Calculated properties

orthorhombic Nb5Si3 (pentaniobium trisilicide) (No. 69), As atom occupying a Si lattice site (As_Si) (9-fold site), substituted fraction x = 1/12 | OFR2 (remark: doubtful: it includes the strain energy of another functional's geometry) | energy of substitution: 0.51 eV
Sc3SbSe2 (C2/c), S substituting for Se (site 1 of 2), 1 in 12 | hybrid DFT (HSE06) | energy of substitution: -0.62 eV
monoclinic Ta3Zr2Si4 (010) surface (No. 14), film thickness 3.4 Å | hybrid DFT (HSE06) | density of states within about 0.2 eV of the Fermi energy: 0.572 states/eV per atom
hexagonal Co2NiGe2 (No. 187) | DFT (r2SCAN) (remark: not the ground state) | magnetic moment per atom: 0.50 μ_B/atom
Cu2Au3, thin film exposing the (001) face, thickness ≈ 13 Å, indexed as {111} in the underlying tetragonal cell, Ag substituted for the outermost Au | vdW-DF3-opt2 | electron work function: 4.52 eV
La3Y2 (R-3m) | PET-OMAD-S (machine-learned potential) (remark: without LO-TO splitting) | top zone-centre optical mode: 85 1/cm
La8P4S3 (C2/m), neutral S vacancy (site 1 of 2), 30-atom cell | DFT (r2SCAN) | density of states within about 0.4 eV of the Fermi energy: 0.627 states/eV per atom
monoclinic Pb2CaBr6 (No. 12), free-standing 2D crystal, 1L nanosheet | DFT-LDA | direction-averaged hole mass mh (harmonic mean): 1.249 m_0
monoclinic Ga3InP3As (No. 8), neutral P antisite on the Ga site (P_Ga) (site 1 of 4), 32 atoms per supercell | hybrid DFT (HSE06) (remark: doubtful) | calculated widest DOS gap near the Fermi level EF: 0.820 eV
trigonal Al2NP (No. 156), neutral N monovacancy (V_N) (site 2 of 2), 32 atoms per supercell | PBE0-1/3 (remark: doubtful) | total magnetization of the cell: 0.500 Bohr magnetons | maximum spin magnetic moment on a single atom: 0.047 Bohr magnetons
cubic NiIr7 (No. 225), Ru atom occupying an Ir lattice site (Ru_Ir) (next to 12 Ir), substituted fraction x = 1/28 | PBEsol+DMFT | largest persistent d-electron local moment in the paramagnet: 0.336 Bohr magnetons | largest unscreened (instantaneous) d-shell local moment: 1.559 Bohr magnetons
orthorhombic Ti7HfN4 (010) surface (No. 44), film thickness 6.9 Å | DFT (r2SCAN) | density of states within about 0.2 eV of the Fermi energy: 0.738 states/eV per atom
Y4Fe4InGa (C2/m) | optB86b-vdW | density of states within about 0.4 eV of the Fermi energy: 0.965 states/eV per atom
IrCo2NiGa4 (R-3m), (10-10) surface, 3.6 Å film | hybrid DFT (HSE06) | electron work function: 4.28 eV
rhombohedral SnRu2Cr (No. 166) | DFT (PBEsol) (remark: doubtful: the average over energy may be far from the value at the Fermi level itself, and can even change the other way) | density of states within about 0.4 eV of the Fermi energy: 0.516 states/eV per atom
cubic Laves phase lanthanum dialuminide, Ga atom occupying an Al lattice site (Ga_Al), substituted fraction x = 1/16 | DFT (r2SCAN) | cell length a: 8.125 Å | average nearest-neighbor distance at the 6-coordinate dopant site: 2.891 Å | atomic volume change ΔΩ/Ω0: -0.248 %